Simulation summary

Formula; Case; Theory; Remark; Quadrupole coupling C_Q of ¹¹⁵In [MHz]
low-density amorphous InGaZnO4 (4.75 g/cm³); "In atom (bonded to 6 O; 3.81 Å from the defect) at an O vacancy holding one H (charge +1; as H on metal; the missing O was bonded to 2 Ga and 1 Zn; nearest metals Ga at 1.7 Å, Ga at 1.9 Å, Zn at 2.3 Å, Ga at 3.6 Å and In at 3.8 Å)"; LAK on r2SCAN geometries; "such values missed their lab check, which had only other elements; a learned potential made the glass"; -230